{"formula": "anatase TiO2", "sg": "I41/amd", "case": "vanadium (V, which isn't a vacancy) on Ti's site, charge -1, spin 1, about C2v symmetry, nucleus: Ti with 6 O at 1.88 to 1.99 Å, 3.75 Å from the atom with the most spin, mean of 2 alike", "xc": "PBEsol on HSE06 geometries", "remark": "not checked against measurements", "e²qQ/h of ⁴⁷Ti [MHz]": -7.91}